{"formula": "Ir(C2H4)Cp adsorbed on Ir(211) precovered with 4.4 CO per nm²", "case": "1.82 nm² cell", "xc": "r²SCAN+rVV10//rev-vdW-DF2", "remark": "the same calculation in rev-vdW-DF2 missed its lab check on clean surfaces; the clean surface's cell may differ in width", "change in adsorption energy relative to the clean surface (positive = weaker binding) [eV]": 0.38}